DFT results

Compound	System	Functional	Remark	Result
3C-SiC (space group F-43m) with 1.56% of the C atoms replaced by Bi (7.6×10²⁰ cm⁻³)	periodic array of neutral dopants, at the undoped r2SCAN lattice, no spin-orbit coupling	LAK on r2SCAN geometries	not checked against measurements; the valence band edge is ill-defined	calculated mean energy of the second-lowest impurity band in the gap (above the valence band edge) 0.45 eV; calculated bottom of the second-lowest impurity band in the gap (above the valence band edge) 0.27 eV; calculated top of the second-lowest impurity band in the gap (above the valence band edge) 0.61 eV; filling of the second-lowest impurity band in the gap 100 %; share on Bi of the second-lowest impurity band in the gap 27 %; share on Bi's neighbors of the second-lowest impurity band in the gap 14 %
Sn-substituted 4H-SiC (P63mc, 6.25% of C atoms replaced, dopant density 3.0×10²¹ cm⁻³)	periodic array of neutral dopants, site beside 4 Si (hexagonal), at the undoped r2SCAN lattice, site symmetry 3m, no spin-orbit coupling	TASK on r2SCAN geometries	not checked against measurements; another form is close in energy, and other methods may prefer it; the doped cell is a semimetal	calculated mean energy of the second-lowest impurity band in the gap (above the valence band edge) 2.10 eV; calculated bottom of the second-lowest impurity band in the gap (above the valence band edge) 1.37 eV; calculated top of the second-lowest impurity band in the gap (above the valence band edge) 3.24 eV; filling of the second-lowest impurity band in the gap 82 %; share on Sn of the second-lowest impurity band in the gap 34 %; share on Sn's neighbors of the second-lowest impurity band in the gap 24 %
SnO2 (P42/mnm) heavily doped with Se to 1.1×10²¹ cm⁻³ (2.08% substitution of O)	periodic array of neutral dopants, at the undoped r2SCAN lattice, site symmetry m, no spin-orbit coupling	HSE06 on r2SCAN geometries	not checked against measurements; another form is close in energy, and other methods may prefer it	calculated mean energy of the second-lowest impurity band in the gap (above the valence band edge) 0.97 eV; calculated bottom of the second-lowest impurity band in the gap (above the valence band edge) 0.94 eV; calculated top of the second-lowest impurity band in the gap (above the valence band edge) 0.99 eV; filling of the second-lowest impurity band in the gap 100 %; share on Se of the second-lowest impurity band in the gap 49 %; share on Se's neighbors of the second-lowest impurity band in the gap 6 %
3C-SiC (space group F-43m) with 1.56% of the C atoms replaced by Sn (7.6×10²⁰ cm⁻³)	periodic array of neutral dopants, at the undoped r2SCAN lattice, no spin-orbit coupling	LAK on r2SCAN geometries	not checked against measurements	calculated mean energy of the second-lowest impurity band in the gap (above the valence band edge) 1.07 eV; calculated bottom of the second-lowest impurity band in the gap (above the valence band edge) 0.91 eV; calculated top of the second-lowest impurity band in the gap (above the valence band edge) 1.23 eV; filling of the second-lowest impurity band in the gap 100 %; share on Sn of the second-lowest impurity band in the gap 33 %; share on Sn's neighbors of the second-lowest impurity band in the gap 20 %
β-Ga2O3 (C2/m) with S on 5.56% of the O sites (3.2×10²¹ cm⁻³)	periodic array of neutral dopants, site beside 3 Ga (1 of them tetrahedral), at the undoped r2SCAN lattice, no spin-orbit coupling	TASK on r2SCAN geometries	not checked against measurements; the valence band edge is ill-defined	calculated mean energy of the second-lowest impurity band in the gap (above the valence band edge) 0.66 eV; calculated bottom of the second-lowest impurity band in the gap (above the valence band edge) 0.53 eV; calculated top of the second-lowest impurity band in the gap (above the valence band edge) 0.81 eV; filling of the second-lowest impurity band in the gap 100 %; share on S of the second-lowest impurity band in the gap 36 %; share on S's neighbors of the second-lowest impurity band in the gap 7 %
Sb-substituted 4H-SiC (P63mc, 2.78% of C atoms replaced, dopant density 1.3×10²¹ cm⁻³)	periodic array of neutral dopants, site beside 4 Si (hexagonal), at the undoped r2SCAN lattice, site symmetry 3m, no spin-orbit coupling	LAK on r2SCAN geometries	not checked against measurements; another form is close in energy, and other methods may prefer it; the valence band edge is ill-defined	calculated mean energy of the second-lowest impurity band in the gap (above the valence band edge) 0.42 eV; calculated bottom of the second-lowest impurity band in the gap (above the valence band edge) 0.060 eV; calculated top of the second-lowest impurity band in the gap (above the valence band edge) 0.70 eV; filling of the second-lowest impurity band in the gap 100 %; share on Sb of the second-lowest impurity band in the gap 33 %; share on Sb's neighbors of the second-lowest impurity band in the gap 13 %
3C polytype of SiC (F-43m) with indium substituting for 6.25% of the carbon at a dopant density of 3.0×10²¹ cm⁻³	periodic array of neutral dopants, at the undoped r2SCAN lattice, no spin-orbit coupling	LAK on r2SCAN geometries	not checked against measurements; the valence band edge is ill-defined	calculated mean energy of the second-lowest impurity band in the gap (above the valence band edge) 1.61 eV; calculated bottom of the second-lowest impurity band in the gap (above the valence band edge) 1.18 eV; calculated top of the second-lowest impurity band in the gap (above the valence band edge) 2.02 eV; filling of the second-lowest impurity band in the gap 77 %; share on In of the second-lowest impurity band in the gap 32 %; share on In's neighbors of the second-lowest impurity band in the gap 25 %
C2/m β-Ga2O3 with 2.78% I-for-O substitution (1.6×10²¹ dopants per cm³)	periodic array of neutral dopants, site beside 3 Ga (1 of them tetrahedral), at the undoped r2SCAN lattice, no spin-orbit coupling	HSE06 on r2SCAN geometries	not checked against measurements; forms that distort the whole host were lower	calculated mean energy of the second-lowest impurity band in the gap (above the valence band edge) 1.11 eV; calculated bottom of the second-lowest impurity band in the gap (above the valence band edge) 1.07 eV; calculated top of the second-lowest impurity band in the gap (above the valence band edge) 1.25 eV; filling of the second-lowest impurity band in the gap 100 %; share on I of the second-lowest impurity band in the gap 48 %; share on I's neighbors of the second-lowest impurity band in the gap 1 %